Simulation summary

At the PET-OMat-S (machine-learned potential) level, Sn3GeSi2 (space group C2221) shows a speed of sound (longitudinal, polycrystalline) of 4.426 km s⁻¹, a polycrystalline transverse sound velocity of 2.642 km s⁻¹ and a Debye temperature ΘD from the average sound velocity of 284.4 K.
According to GGA-PBEsol, Ni5Cu intermetallic (space group P-6m2) (-0.75% (0001) biaxial strain) has a total magnetic moment per atom of 0.5 Bohr magnetons per atom.
According to SevenNet-0 (machine-learned potential), chromium nitride (Cr3N2) (space group R-3c) has a mean atomic volume of 9 Å³ per atom.
At the MACE-MPA-0 (machine-learned potential) level, Pt12Ag3Sn (space group P4/mmm) shows an elastic tensor component C44 of 73.20 GPa, a Poisson's ratio (Voigt–Reuss–Hill average) of 0.369, a speed of sound (longitudinal, polycrystalline) of 3.768 km s⁻¹, a polycrystalline transverse sound velocity of 1.715 km s⁻¹ and a Debye temperature ΘD from the average sound velocity of 228.0 K.